Calculated properties

| compound | space group | method | result |
|---|---|---|---|
| tetragonal CaNiRhGe$_2$ | I-4m2 | DFT (r2SCAN) | reflectivity (450 nm) 44 %; reflectivity (550 nm) 41 %; reflectivity (633 nm) 49 %; reflectivity (650 nm) 51 % |
| monoclinic CsNa$_2$HgF$_6$ | C2/m | r2SCAN shifted to the HSE06 gap | real part of the refractive index at 589 nm with the electric field 34° off the a axis 1.52; refractive index at 589 nm at 17° to the c axis 1.91; refractive index along the b axis at 589 nm 1.95 |
| monoclinic CdSnAsP | Cc | r2SCAN+rVV10 shifted to the HSE06 gap | theoretical absorption edge offset above E$_g$ 0.15 eV; energy at which direct absorption first reaches 10 per micrometre 2.02 eV; α$_{direct}$ at λ = 589 nm 12 per μm; limiting efficiency of a 0.5-micrometre-thick solar cell based on the direct absorption spectrum 21.7 % |
| monoclinic Fe$_3$OF$_5$ | C2/m | r2SCAN+U | K/μ 2.85; P-wave velocity V$_P$ 6.39 km s⁻¹; v$_t$ 3.12 km s⁻¹; average sound velocity 3.51 km s⁻¹; Θ$_D$ 459 K; minimum lattice thermal conductivity 1.4 W m-1 K-1 |
| monoclinic SrSn$_2$S$_3$ | P2$_1$/c | r2SCAN+rVV10 | volume 25.9 Å³/atom |
| rubidium potassium indium fluoride RbK2In3F12 | No. 166 | DFT (r2SCAN) | closest In–F contact distance 2.01 Å; closest K–F contact distance 2.56 Å; closest Rb–F contact distance 2.89 Å |
| monoclinic K$_3$Pr$_2$PmSe$_6$ | C2/m | r2SCAN+rVV10 shifted to the HSE06 gap | RI (λ = 589 nm, ⊥ ab plane) 2.33; refractive index along the b axis at 589 nm 2.52; refractive index at 589 nm for light polarized along a 2.52 |
| monoclinic Ni$_2$O(SO$_4$) | C2/m | r2SCAN+U | V$_{zz}$ at the S nucleus -1.43 ×10²¹ V/m²; S-site field-gradient asymmetry parameter 0.54; abs(C$_Q$) for S 2.40 MHz; highest NQR transition frequency for S 1.26 MHz |
| orthorhombic MnNiP$_2$ | Pmn2$_1$ | DFT (r2SCAN) | V$_{zz}$ at the Mn nucleus 2.68 ×10²¹ V/m²; Mn-site field-gradient asymmetry parameter 0.93; abs(C$_Q$) for Mn 21.4 MHz; highest NQR transition frequency for Mn 5.73 MHz; V$_{zz}$ at the Ni nucleus -1.53 ×10²¹ V/m²; Ni-site field-gradient asymmetry parameter 0.29 |
| triclinic Rb$_4$PdAs$_2$S$_8$ | P-1 | r2SCAN+rVV10 | ⟨V$_{Bader}$⟩(Rb) 28.2 Å³; ⟨V$_{Bader}$⟩(Pd) 19.7 Å³; ⟨V$_{Bader}$⟩(As) 14.6 Å³; ⟨V$_{Bader}$⟩(S) 32.8 Å³ |
| orthorhombic ordered Mg$_{0.5}$Zn$_{0.5}$V$_2$O$_5$ | Amm2 | r2SCAN+U | distance to the convex hull 25 meV/atom; ρ$_{calc}$ 3.71 g/cm3 |
| orthorhombic Cu$_2$Cr$_3$NbS$_8$ | Pmna | DFT (r2SCAN) | enthalpy of formation -0.95 eV atom⁻¹ |
| Ta2AlB6 | P6/mmm | DFT (r2SCAN) | lightness (L*) 80; redness (a*) -1; colour coordinate b* 4; CIE 1976 a,b chroma 5 |
| monoclinic Sc$_8$Ga$_2$Si | C2/m | DFT (r2SCAN) | total magnetic moment per atom 0.19 Bohr magnetons per atom |
| tetragonal Ca$_3$InGa$_2$ | P4/mmm | DFT (r2SCAN) | Ca 3d projected DOS at the Fermi level (states/eV per Ca atom) 0.29; In 5s projected DOS at the Fermi level (states/eV per In atom) 0.045; In 5p projected DOS at the Fermi level (states/eV per In atom) 0.47; Ga 4s projected DOS at the Fermi level (states/eV per Ga atom) 0.038; Ga 4p projected DOS at the Fermi level (states/eV per Ga atom) 0.47 |
| orthorhombic Cu$_3$NbTe$_2$S$_2$ | Cmm2 | hybrid DFT (HSE06) | theoretical minimum direct energy gap 2.20 eV; theoretical E$_g$^SOC 1.63 eV; theoretical minimum direct band gap with spin-orbit coupling 2.19 eV |